* FeAs₄ (space group C2/m), (001) surface plane, 9.3 Å thick layer: LDA work function Φ 4.9 eV
* GdNi₄As₂ (space group P4₂/mnm), (100) surface plane, 7.2 Å thick layer: r2SCAN work function Φ 4.7 eV
* HfPdNiAl (space group P3̄m1), (101̄0) surface plane, 10.8 Å thick layer: PBEsol work function Φ 4.0 eV
* Mg₄IrCu₂ (space group R3̄m), (0001) surface plane, 21.1 Å thick layer: r2SCAN+SOC work function Φ 3.3 eV
* Sr₂IrO₃, (100) film, around 7 Å in thickness, indices relative to the ordered structure's axes, outermost Ir exchanged for Co: optB88-vdW (remark: doubtful) work function Φ 1.2 eV
* Y₃Se₂ (space group R3̄c), (101̄0) surface plane, 7.9 Å thick layer: HSE06 work function Φ 3.0 eV
* SrCu2Si2 (space group I4/mmm), (100) surface, 4.1 Å film: SOGGA work function Φ 3.4 eV
* Mn2CoZn (space group P4mm), (110) surface, 6.0 Å film: r2SCAN (remark: doubtful) work function Φ 4.8 eV
* BaRhCu₂ (space group R3̄m), (112̄0) surface plane, 6.4 Å thick layer: HSE06 work function Φ 3.1 eV
* Ca₂Rh (space group Fm3̄m), (111) surface plane, 7.9 Å thick layer: optB86b-vdW work function Φ 2.8 eV
* BaAg2Al (space group R-3m), (10-10) surface, 7.9 Å film: r2SCAN work function Φ 3.5 eV
* LaAu₂ZnGa₂ (space group P3̄m1), (112̄0) surface plane, 8.8 Å thick layer: HSE06 work function Φ 4.0 eV
* LaCoGe₃ (space group I4mm), (100) surface plane, 8.6 Å thick layer: PBEsol work function Φ 4.1 eV
* Sc₃PtNi₂ (space group P4/mmm), (101) surface plane, 12.0 Å thick layer: BEEF-vdW work function Φ 3.7 eV
* La5FeAg2 (space group Pbam), (010) surface, 12.2 Å film: vdW-DF3-opt2 work function Φ 3.3 eV
* Ti₂Co₆B (space group Fm3̄m), (111) surface plane, 12.5 Å thick layer: PBEsol work function Φ 5.2 eV
* Sr₄Mg₅La (space group P4/mmm), (110) surface plane, 8.6 Å thick layer: HSE06 work function Φ 2.8 eV
* CoNiCuAl₃ (space group P4mm), (110) surface plane, 4.1 Å thick layer: HSE06 (remark: doubtful) work function Φ 4.6 eV
* CeAgPb (space group P6₃mc), (101̄0) surface plane, 8.4 Å thick layer: PBEsol work function Φ 4.3 eV
* UCuGe (space group P6̄m2), (112̄0) surface plane, 4.1 Å thick layer: r2SCAN (remark: doubtful) work function Φ 3.9 eV
* HfTaW₂Si₂ (space group Fmm2), (110) surface plane, 6.5 Å thick layer: r2SCAN work function Φ 4.1 eV
* LiBaP (space group P-6m2), (11-20) surface, 4.4 Å film: WC work function Φ 0.7 eV
* ZrCr₆Ge₆ (space group P6/mmm), (101̄1) surface plane, 3.8 Å thick layer: HSE06 work function Φ 4.6 eV
* ZrTaSi (space group I4/mmm), (001) surface, 21.9 Å film: GAM work function Φ 3.0 eV
* PdZrAs2, (100) film, about 8 Å thick (on the ordered crystal's own axes): PBEsol work function Φ 4.6 eV
* SrNiCuSi (space group P-6m2), (11-20) surface, 4.0 Å film: GAM work function Φ 3.2 eV
* Mg₆MnGa₂ (space group P6̄2m), (101̄0) surface plane, 20.8 Å thick layer: r2SCAN (remark: not the ground state) work function Φ 3.9 eV
* HfPt2Au, (110) film, about 12 Å thick, with Cu for the outermost Au: HSE06 work function Φ 4.5 eV
* SrNi₂Ge₂ (space group I4/mmm), (101) surface plane, 3.8 Å thick layer: r2SCAN+rVV10 (remark: doubtful) work function Φ 4.5 eV
* Y2CuGa, (110) film, about 7 Å thick: r2SCAN work function Φ 3.7 eV
* Fe₃B₂ (space group P4/mbm), (101) surface plane, 5.0 Å thick layer: r2SCAN (remark: doubtful) work function Φ 4.3 eV
* Ir3Pt (space group R-3m), (11-20) surface, 8.2 Å film: TM work function Φ 5.1 eV